r2SCAN run on Li2MgHfO4 (I-4m2, tetragonal) finished: mass per unit volume = 5.95 g cm⁻³, E_compound − E_competing phases = 13 meV atom⁻¹, cohesive energy per atom = 5.81 eV/atom
r2SCAN+U run on Ni(BF4)F (P4/n, tetragonal) finished: mass per unit volume = 3.60 g cm⁻³, E_compound − E_competing phases = -9 meV atom⁻¹
r2SCAN run on SrRhGa4 (Pmma, orthorhombic) finished: mass per unit volume = 6.71 g cm⁻³, E_compound − E_competing phases = 41 meV atom⁻¹, cohesive energy per atom = 3.66 eV/atom, DOS at the Fermi level = 0.27 per eV per atom
r2SCAN+rVV10 run on Rh3In2Al (Cmmm, orthorhombic) finished: mass per unit volume = 10.23 g cm⁻³, cohesive energy per atom = 5.11 eV/atom, DOS at the Fermi level = 0.457 per eV per atom
r2SCAN run on BaIrSi (Cmce, orthorhombic) finished: mass per unit volume = 7.51 g cm⁻³, cohesive energy per atom = 5.45 eV/atom, DOS at the Fermi level = 0.355 per eV per atom
r2SCAN run on TlAgCd2Se4 (I-4, tetragonal) finished: mass per unit volume = 6.10 g cm⁻³, E_compound − E_competing phases = 9 meV atom⁻¹, cohesive energy per atom = 2.65 eV/atom
r2SCAN run on SrMgSiO4 (Pnma, orthorhombic) finished: mass per unit volume = 3.66 g cm⁻³, E_compound − E_competing phases = 35 meV atom⁻¹, cohesive energy per atom = 5.95 eV/atom
r2SCAN run on ZrZnGa2 (P4/mmm, tetragonal) finished: mass per unit volume = 7.44 g cm⁻³, E_compound − E_competing phases = -12 meV atom⁻¹, cohesive energy per atom = 3.74 eV/atom, DOS at the Fermi level = 0.22 per eV per atom
r2SCAN run on Ag8AuSc7(SeO4)16 (C2/m) finished: mass per unit volume = 4.31 g cm⁻³, E_compound − E_competing phases = 25 meV atom⁻¹, cohesive energy per atom = 4.06 eV/atom
r2SCAN run on K2HgSiO4 (I-4, tetragonal) finished: mass per unit volume = 4.85 g cm⁻³, E_compound − E_competing phases = 36 meV atom⁻¹, cohesive energy per atom = 4.22 eV/atom
r2SCAN run on VNi (Pmm2, orthorhombic) finished: mass per unit volume = 7.65 g cm⁻³, E_compound − E_competing phases = 91 meV atom⁻¹, cohesive energy per atom = 4.78 eV/atom, DOS at the Fermi level = 0.81 per eV per atom
r2SCAN run on TiZnGa2 (P42/mmc) finished: mass per unit volume = 7.07 g cm⁻³, E_compound − E_competing phases = -8 meV atom⁻¹, cohesive energy per atom = 3.37 eV/atom, DOS at the Fermi level = 0.27 per eV per atom
r2SCAN run on CoPd (P-3m1, trigonal) finished: mass per unit volume = 10.49 g cm⁻³, E_compound − E_competing phases = 52 meV atom⁻¹, cohesive energy per atom = 4.38 eV/atom, DOS at the Fermi level = 0.73 per eV per atom
r2SCAN run on Cs2Mg5B4N8 (C2/c, monoclinic) finished: mass per unit volume = 2.85 g cm⁻³, E_compound − E_competing phases = 13 meV atom⁻¹, cohesive energy per atom = 4.83 eV/atom
r2SCAN+rVV10 run on CaMg4Se5 (I4/m, tetragonal) finished: mass per unit volume = 4.12 g cm⁻³, E_compound − E_competing phases = 23 meV atom⁻¹, cohesive energy per atom = 3.92 eV/atom
r2SCAN+rVV10 run on Ba3Zr2S7 (P21/m) finished: mass per unit volume = 4.30 g cm⁻³, E_compound − E_competing phases = 11 meV atom⁻¹, cohesive energy per atom = 5.55 eV/atom
optB86b-vdW run on W2As4Te3Se (R3m, rhombohedral) finished: mass per unit volume = 7.61 g cm⁻³, E_compound − E_competing phases = 40 meV atom⁻¹
r2SCAN run on Mg2Ti6C7 (Fm-3m, cubic) finished: mass per unit volume = 4.16 g cm⁻³, E_compound − E_competing phases = 524 meV atom⁻¹, cohesive energy per atom = 5.92 eV/atom, DOS at the Fermi level = 0.52 per eV per atom
r2SCAN run on CsSc4Se4S2 (P2/m, monoclinic) finished: mass per unit volume = 3.90 g cm⁻³, E_compound − E_competing phases = 38 meV atom⁻¹, cohesive energy per atom = 4.97 eV/atom, DOS at the Fermi level = 0.28 per eV per atom
r2SCAN run on CeFeGe2 (P-1, triclinic) finished: mass per unit volume = 7.27 g cm⁻³, E_compound − E_competing phases = 34 meV atom⁻¹, cohesive energy per atom = 4.61 eV/atom, DOS at the Fermi level = 0.53 per eV per atom
r2SCAN+rVV10 run on Ac2AsP (R-3m, rhombohedral) finished: mass per unit volume = 7.25 g cm⁻³, E_compound − E_competing phases = 2 meV atom⁻¹, cohesive energy per atom = 5.33 eV/atom
r2SCAN run on HgPt4Te3 (Cm, monoclinic) finished: mass per unit volume = 12.29 g cm⁻³, cohesive energy per atom = 4.00 eV/atom, DOS at the Fermi level = 0.401 per eV per atom
r2SCAN+rVV10 run on TaGa2Al (I-4m2, tetragonal) finished: mass per unit volume = 9.36 g cm⁻³, E_compound − E_competing phases = -16 meV atom⁻¹, cohesive energy per atom = 4.84 eV/atom, DOS at the Fermi level = 0.14 per eV per atom
r2SCAN run on ReRh (Pnma, orthorhombic) finished: mass per unit volume = 17.11 g cm⁻³, E_compound − E_competing phases = 9 meV atom⁻¹, cohesive energy per atom = 6.60 eV/atom, DOS at the Fermi level = 0.57 per eV per atom